Simulation summary

rev-vdW-DF2 predicts that an ordered monolayer of the thiol C18H38S (R-SH → RS* + ½ H2, R = octadecyl) on bare Ir(111) (4.49 molecules per nm², 2 per cell) (remark: not checked against measurements; a thicker slab probably binds a little more strongly) has a reaction energy per molecule (from the uncoated surface and the gas, negative if favourable) of -3.19 eV and a reaction energy per area (from the uncoated surface and the gas, negative if favourable) of -14.3 eV/nm².
CCSD(T)//PBE0-D3(BJ) predicts that the gas-phase reaction [GaH3]2 → 2 GaH3 (remark: not checked against measurements) has a dissociation enthalpy at 298 K of 107.3 kJ/mol.
RPBE//rev-vdW-DF2 gives SiBr3I adsorbed on Si-terminated C54-TiSi2(111) (remark: the same calculation in rev-vdW-DF2 missed its lab check) an adsorption energy (negative if bound) of 0.37 eV and a formation energy (against HBr(g), SiH4(g), HI(g) and H2(g)) of -2.18 eV.
ωB97M-V//ωB97X-D3(BJ) predicts that the gas-phase dissociation ReS⁺ → Re⁺ + S (remark: not checked against measurements) has a dissociation energy at 0 K of 3.45 eV.
r²SCAN-D4//ωB97X-D3(BJ) predicts that the gas-phase reaction Hf(CH3)2Cp2 + cyclo[NHSiH2NHSiH2] → Hf(cyclo[NSiH2NHSiH2])(CH3)Cp2 + CH4 (second reactant: a molecular model of a silazane ring of two Si; surface modeled: silicon nitride) (remark: not checked against measurements; a structure keeps a stray imaginary mode) has an activation enthalpy at 298 K (from separated reactants, singlet path) of 37.2 kJ/mol.
rev-vdW-DF2 gives the band of the Si-H stretch of SiH bonded to three Si (2 modes per cell) at the reacting site after the step Si-H* + Si(nPr)Cl3 → Si-Si(nPr)Cl2* + HCl on H/Si(100)-(2×1) at 1 ML coverage (one H on each dimerized Si) (1.2 nm² cell) (remark: the product may have lower forms) a harmonic wavenumber (intensity-weighted mean) of 2102 cm-1.
r²SCAN+rVV10 gives MeNHNH2 adsorbed on hydroxylated α-Al2O3(0001), with 15.3 bridging OH per nm² (coverage 0.73 per nm², intact) a shortest hydrogen bond (O-H···N, from the surface's H to the acceptor) of 1.81 Å and a largest change in N-H bond length on adsorption of 0.014 Å.
rev-vdW-DF2 predicts that Cr on W's site beside a vacancy of S in free-standing monolayer 2H-WS2 (remark: its spin or shape changed in this method; a lower bound, as the guest's own compounds aren't counted; not checked against measurements) has a formation energy when neutral (W-rich, with Cr from bcc Cr) of 2.23 eV and a formation energy when neutral (S-rich, with Cr from bcc Cr) of 0.98 eV.
rev-vdW-DF2//r²SCAN+rVV10 predicts that the reaction Ru(PhEt)(Et-chd) → Ru(PhEt)* + Et-chd* (Ru(PhEt)(Et-chd) = (1-ethyl-1,4-cyclohexadiene)(ethylbenzene)ruthenium) at a full inhibitor layer of acetic acid (bound by AcOH → C2H3O2* + ½ H2; 5.6 per nm²), less one molecule per cell, on TiN(100) (clean surface) (1.78 nm² cell) (remark: not checked against measurements) has a reaction energy (from the separated reactants to the adsorbed products) of -0.66 eV.
HSE06 gives substitutional gold on the gallium site in GaN (net spin 2 μB at charge 0 and 1 μB at charge -1) (remark: such values missed their lab check) an emission width at 0 K (electron capture at charge 0) of 0.32 eV and an emission width at 0 K (hole capture at charge -1) of 0.31 eV.
r²SCAN-D4//ωB97X-D3(BJ) predicts that the production of OAc⁻ plus Cu(OAc) by dissociative attachment of a free electron to vapor-phase Cu(OAc)2 (remark: not checked against measurements) has a thermochemical threshold energy at 0 K of 0.96 eV.
RPBE//rev-vdW-DF2 gives SiBr2I2/t-MoSi2(112) (Si-terminated) (remark: the same calculation in rev-vdW-DF2 missed its lab check on binding energies; an adsorbate has partly split) a harmonic free energy of adsorption at 10 Pa (200 °C) of 0.69 eV, a harmonic free energy of adsorption at 10 Pa (300 °C) of 0.94 eV and a harmonic free energy of adsorption at 10 Pa (400 °C) of 1.19 eV.